Computed values

crystal & space group & system & functional & result \\
\hline
AgLaPt$_{2}$Al$_{2}$ & P$\bar{3}$m1 & - & LDA & electronic density of states near the Fermi level (within about 0.2 eV) 0.533 states/eV per atom \\
TaPt2Se3Te3 & Cm & at 4 GPa & rVV10 & electronic density of states near the Fermi level (within about 0.2 eV) 0.511 states/eV per atom \\
Ba3ZnAlSn2 & Imm2 & - & r2SCAN & electronic density of states near the Fermi level (within about 0.2 eV) 0.529 states/eV per atom; modulus of rigidity (Hill average) 18.71 GPa; E$_{VRH}$ 46.94 GPa; Poisson's ratio (Voigt–Reuss–Hill average) 0.255; aggregate compressional wave velocity V$_{P}$ 3.394 km s⁻¹; aggregate shear-wave velocity V$_{S}$ 1.948 km s⁻¹ \\
Nb$_{3}$Ni$_{2}$ & P6$_{3}$/mmc & cell parameters taken from Nb$_{3}$Pt$_{2}$ & PBEsol & electronic density of states near the Fermi level (within about 0.2 eV) 1.393 states/eV per atom; modulus of rigidity (Hill average) 27.05 GPa; E$_{VRH}$ 73.26 GPa; second-order elastic constant C$_{11}$ 109.0 GPa; second-order elastic constant C$_{12}$ 75.23 GPa; second-order elastic constant C$_{13}$ 65.70 GPa \\
Pd$_{3}$InSn$_{2}$ & P$\bar{6}$m2 & - & LAK & electronic density of states near the Fermi level (within about 0.2 eV) 0.427 states/eV per atom \\
cubic YSn$_{3}$ & - & - & PBEsol+SOC & electronic density of states near the Fermi level (within about 0.2 eV) 0.552 states/eV per atom \\
palladium monogermanide (PdGe) & P6$_{3}$/mmc & - & r2SCAN & electronic density of states near the Fermi level (within about 0.2 eV) 0.370 states/eV per atom; mean Fermi speed 8.998 10⁵ m/s; modulus of rigidity (Hill average) 27.89 GPa; E$_{VRH}$ 78.31 GPa; E − E(Pnma) 98.73 meV atom⁻¹; Poisson's ratio (Voigt–Reuss–Hill average) 0.404 \\
HgZr$_{2}$Mo & P4/mmm & - & revTPSS & electronic density of states near the Fermi level (within about 0.2 eV) 0.795 states/eV per atom; mean Fermi speed 3.800 10⁵ m/s \\
Ru$_{3}$Pt$_{2}$Ni & P3m1 & - & OFR2 & electronic density of states near the Fermi level (within about 0.2 eV) 1.266 states/eV per atom \\
Mn$_{6}$In$_{2}$N & P4/mmm & - & LDA & electronic density of states near the Fermi level (within about 0.2 eV) 1.245 states/eV per atom; spin polarization near E$_{F}$ -29.96 %; maximum spin magnetic moment on a single atom 3.217 Bohr magnetons \\
MnCo4In3 & R-3m & +0.5% biaxial strain in the (0001) plane & PBEsol & electronic density of states near the Fermi level (within about 0.2 eV) 0.727 states/eV per atom; spin polarization near E$_{F}$ 16.71 %; maximum spin magnetic moment on a single atom 3.206 Bohr magnetons; strain energy 0.679 meV atom⁻¹; average of the two in-plane principal stresses (tension taken as positive) 1.590 GPa \\
Sc$_{2}$SbO$_{2}$ & I4/mmm & - & BEEF-vdW & electronic density of states near the Fermi level (within about 0.2 eV) 0.127 states/eV per atom \\